Simulation summary

Within r2SCAN, rhombohedral NbSi3CGe3 (R3m) is found to have a volume of 18.9 Å³ per atom.